DFT results

At the DFT-PBEsol level, a supported Ir_3 cluster on bare WC(0001), W-terminated (most favorable adsorption geometry found, cluster unreacted with the surface) (remark: the same calculation in r2SCAN+rVV10 missed its lab check) shows a binding energy per atom against isolated adatoms (positive if bound) of 0.21 eV, an energy to detach one atom as an isolated adatom of 0.59 eV, an energy per atom relative to the bulk metal of 0.06 eV and a binding energy per atom against free atoms (positive if bound) of 8.32 eV.
According to HSE06+D3(BJ)//r²SCAN+rVV10, monolayer WSe2 with an adsorbed Pt_2 cluster (most favorable adsorption geometry found, cluster unreacted with the surface) (remark: the same calculation in r2SCAN+rVV10 missed its lab check; the flat form isn't level) has a binding energy per atom against isolated adatoms (positive if bound) of 0.13 eV, an energy to detach one atom as an isolated adatom of 0.27 eV and a binding energy per atom against free atoms (positive if bound) of 2.83 eV.
According to rev-vdW-DF2, a 2-atom Mo cluster on the hydroxylated α-Al2O3(0001) surface (bridging OH density 15.3 nm⁻²) (most favorable adsorption geometry found, cluster unreacted with the surface) (remark: the same calculation in r2SCAN+rVV10 missed its lab check; rests on an intact structure that is metastable against reacting with the surface) has a binding energy per atom against isolated adatoms (positive if bound) of 2.33 eV and an energy to detach one atom as an isolated adatom of 4.66 eV.
At the DFT-PBEsol level, a 4-atom Cu cluster on the bare, p(2×2)-reconstructed Si(100) surface with buckled dimers (most favorable adsorption geometry found, cluster unreacted with the surface) (remark: the same calculation in r2SCAN+rVV10 missed its lab check) shows a binding energy per atom against isolated adatoms (positive if bound) of 0.24 eV, an energy per atom relative to the bulk metal of 0.53 eV, a binding energy per atom against free atoms (positive if bound) of 3.55 eV and an energy to split into adsorbed clusters of 2 and 2 atoms of 0.59 eV.
At the HSE06+D3(BJ)//r²SCAN+rVV10 level, a 2-atom Ru cluster on β-Si3N4(0001) with 6.0 Si-H and 6.0 NH per nm² (lowest energy found, reactions with the surface allowed) (remark: the same calculation in r2SCAN+rVV10 missed its lab check; it reacts with the surface, and a lower structure may well be missing) shows a binding energy per atom against isolated adatoms (positive if bound) of 0.82 eV and a binding energy per atom against free atoms (positive if bound) of 3.26 eV.
At the DFT-PBEsol level, a 4-atom Ta cluster on a single sheet of h-BN (most favorable adsorption geometry found, cluster unreacted with the surface) (remark: the same calculation in r2SCAN+rVV10 missed its lab check) shows a binding energy per atom against isolated adatoms (positive if bound) of 4.35 eV, an energy to detach one atom as an isolated adatom of 4.86 eV, an energy per atom relative to the bulk metal of 3.63 eV, a binding energy per atom against free atoms (positive if bound) of 5.31 eV and an energy to split into adsorbed clusters of 2 and 2 atoms of 7.05 eV.
According to r²SCAN+rVV10, Ir5 cluster adsorbed on clean TaC(100) (most favorable adsorption geometry found, cluster unreacted with the surface) (remark: this method missed its lab check; a larger cell may hold a lower, longer shape) has a binding energy per atom against isolated adatoms (positive if bound) of 0.82 eV, an energy to detach one atom as an isolated adatom of 0.97 eV, an energy per atom relative to the bulk metal of 1.08 eV, a binding energy per atom against free atoms (positive if bound) of 6.50 eV and an energy to split into adsorbed clusters of 3 and 2 atoms of 0.82 eV.
According to r²SCAN+rVV10, a 4-atom Mo cluster on Pt(111) (lowest form found, unreacted with the surface) (remark: this method missed its lab check; the program warned about an electronic state) has a binding energy per atom against isolated adatoms (positive if bound) of 0.49 eV, an energy to detach one atom as an isolated adatom of 0.65 eV, an energy per atom relative to the bulk metal of 0.99 eV, a binding energy per atom against free atoms (positive if bound) of 5.00 eV and an energy to split into adsorbed clusters of 2 and 2 atoms of 1.39 eV.
At the DFT-PBEsol level, a 6-atom Ni cluster on bare θ-TaN(0001), ending in Ta (lowest form found, unreacted with the surface) (remark: the same calculation in r2SCAN+rVV10 missed its lab check) shows a binding energy per atom against isolated adatoms (positive if bound) of 0.17 eV, an energy to detach one atom as an isolated adatom of 0.42 eV, an energy per atom relative to the bulk metal of -0.36 eV, a binding energy per atom against free atoms (positive if bound) of 5.82 eV, an energy to split into adsorbed clusters of 4 and 2 atoms of 0.68 eV and an energy to split into adsorbed clusters of 3 and 3 atoms of 0.62 eV.
At the r²SCAN+rVV10 level, Ru_5 supported on α-cristobalite SiO2(101) at a surface NH2 coverage of 4.9 nm⁻² (most favorable adsorption geometry found, cluster unreacted with the surface) (remark: this method missed its lab check; may include a change of the surface itself; an atom lies within the surface; includes the cost of raising sunken adatoms to the surface; the surface is metastable, as it has a lower form) shows a binding energy per atom against isolated adatoms (positive if bound) of 1.69 eV and an energy to detach one atom as an isolated adatom of 2.84 eV.
According to RPBE, Mo(110)-supported Ag6 cluster (most favorable adsorption geometry found, cluster unreacted with the surface) (remark: the same calculation in r2SCAN+rVV10 missed its lab check) has a binding energy per atom against isolated adatoms (positive if bound) of 0.06 eV, an energy to detach one atom as an isolated adatom of 0.11 eV, an energy per atom relative to the bulk metal of -0.30 eV, a binding energy per atom against free atoms (positive if bound) of 2.32 eV, an energy to split into adsorbed clusters of 4 and 2 atoms of 0.16 eV and an energy to split into adsorbed clusters of 3 and 3 atoms of 0.20 eV.
According to RPBE, Mo_2 cluster adsorbed on bare tetragonal W2N(001) adopting the β-Mo2N structure (most favorable adsorption geometry found, cluster unreacted with the surface) (remark: the same calculation in r2SCAN+rVV10 missed its lab check; rests on an intact structure that is metastable against reacting with the surface; the surface is metastable, as it has a lower form) has a binding energy per atom against isolated adatoms (positive if bound) of 0.22 eV, an energy to detach one atom as an isolated adatom of 0.45 eV, an energy per atom relative to the bulk metal of 1.61 eV and a binding energy per atom against free atoms (positive if bound) of 4.05 eV.
According to rev-vdW-DF2, a 3-atom nickel cluster supported on monolayer HfS2 in the 1T phase (most favorable adsorption geometry found, cluster unreacted with the surface) (remark: the same calculation in r2SCAN+rVV10 missed its lab check) has a binding energy per atom against isolated adatoms (positive if bound) of -0.31 eV, an energy to detach one atom as an isolated adatom of -0.14 eV and an energy per atom relative to the bulk metal of 0.75 eV.
According to r²SCAN+rVV10, W(110)-supported Zn4 cluster (most favorable adsorption geometry found, cluster unreacted with the surface) (remark: this method missed its lab check) has a binding energy per atom against isolated adatoms (positive if bound) of 0.20 eV, an energy to detach one atom as an isolated adatom of 0.35 eV, an energy per atom relative to the bulk metal of -0.48 eV, a binding energy per atom against free atoms (positive if bound) of 2.16 eV and an energy to split into adsorbed clusters of 2 and 2 atoms of 0.44 eV.
According to rev-vdW-DF2, monolayer MoSe2 with an adsorbed Ni_3 cluster (most favorable adsorption geometry found, cluster unreacted with the surface) (remark: the same calculation in r2SCAN+rVV10 missed its lab check; rests on an intact structure that is metastable against reacting with the surface) has a binding energy per atom against isolated adatoms (positive if bound) of 0.04 eV, an energy to detach one atom as an isolated adatom of 0.24 eV and an energy per atom relative to the bulk metal of 1.83 eV.
At the r²SCAN+rVV10 level, a 3-atom W cluster on chlorinated monoclinic HfO2(-111), with 2.3 terminal Cl and 6.9 bridging Cl per nm² (lowest energy found, reactions with the surface allowed) (remark: this method missed its lab check; may include a change of the surface itself; it reacts with the surface, and a lower structure may well be missing) shows a binding energy per atom against isolated adatoms (positive if bound) of 1.38 eV.
At the rev-vdW-DF2 level, a 2-atom Cu cluster on monolayer 1T-SnS2 (lowest form found, unreacted with the surface) (remark: the same calculation in r2SCAN+rVV10 missed its lab check; a much lower form may have been missed; the flat form isn't level) shows a binding energy per atom against isolated adatoms (positive if bound) of -0.18 eV, an energy to detach one atom as an isolated adatom of -0.36 eV, an energy per atom relative to the bulk metal of 0.84 eV and a binding energy per atom against free atoms (positive if bound) of 2.75 eV.
According to DFT-PBEsol, Ti(0001)-supported Al3 cluster (most favorable adsorption geometry found, cluster unreacted with the surface) (remark: the same calculation in r2SCAN+rVV10 missed its lab check; the program warned about an electronic state; the slab's magnetism may be an artefact) has a binding energy per atom against isolated adatoms (positive if bound) of 0.21 eV, an energy to detach one atom as an isolated adatom of 0.35 eV, an energy per atom relative to the bulk metal of -0.32 eV and a binding energy per atom against free atoms (positive if bound) of 4.13 eV.
At the RPBE level, a 5-atom Cu cluster on bare TiC(100) (lowest form found, unreacted with the surface) (remark: the same calculation in r2SCAN+rVV10 missed its lab check) shows a binding energy per atom against isolated adatoms (positive if bound) of 0.64 eV, an energy to detach one atom as an isolated adatom of 0.77 eV, an energy per atom relative to the bulk metal of 0.60 eV, a binding energy per atom against free atoms (positive if bound) of 2.44 eV and an energy to split into adsorbed clusters of 3 and 2 atoms of 1.04 eV.
At the r²SCAN+rVV10 level, Pd4 cluster adsorbed on clean AlN(10-10) (most favorable adsorption geometry found, cluster unreacted with the surface) (remark: this method missed its lab check) shows a binding energy per atom against isolated adatoms (positive if bound) of 0.41 eV, an energy to detach one atom as an isolated adatom of 0.70 eV, a binding energy per atom against free atoms (positive if bound) of 3.46 eV and an energy to split into adsorbed clusters of 2 and 2 atoms of 0.87 eV.
At the DFT-PBEsol level, a 4-atom Sn cluster on bare TiN(111), ending in Ti (lowest form found, unreacted with the surface) (remark: the same calculation in r2SCAN+rVV10 missed its lab check; includes a change of the slab's own moment; the slab's magnetism may be an artefact) shows a binding energy per atom against isolated adatoms (positive if bound) of 0.24 eV and an energy to split into adsorbed clusters of 2 and 2 atoms of 0.24 eV.
At the DFT-PBEsol level, a 6-atom Ru cluster on graphene (lowest form found, unreacted with the surface) (remark: the same calculation in r2SCAN+rVV10 missed its lab check) shows a binding energy per atom against isolated adatoms (positive if bound) of 2.30 eV, an energy per atom relative to the bulk metal of 3.14 eV, a binding energy per atom against free atoms (positive if bound) of 4.63 eV, an energy to split into adsorbed clusters of 4 and 2 atoms of 5.10 eV and an energy to split into adsorbed clusters of 3 and 3 atoms of 4.85 eV.
According to RPBE, Cu(111)-supported Co4 cluster (most favorable adsorption geometry found, cluster unreacted with the surface) (remark: the same calculation in r2SCAN+rVV10 missed its lab check) has a binding energy per atom against isolated adatoms (positive if bound) of 0.65 eV, an energy to detach one atom as an isolated adatom of 1.05 eV, an energy per atom relative to the bulk metal of 1.30 eV, a binding energy per atom against free atoms (positive if bound) of 3.05 eV and an energy to split into adsorbed clusters of 2 and 2 atoms of 1.46 eV.
According to HSE06+D3(BJ)//r²SCAN+rVV10, a supported Cu_4 cluster on bare α-MoO3(010) (most favorable adsorption geometry found, cluster unreacted with the surface) (remark: the same calculation in r2SCAN+rVV10 missed its lab check; may include a change of the surface itself; the program warned about an electronic state) has a binding energy per atom against isolated adatoms (positive if bound) of 0.24 eV, a binding energy per atom against free atoms (positive if bound) of 2.53 eV and an energy to split into adsorbed clusters of 2 and 2 atoms of 0.68 eV.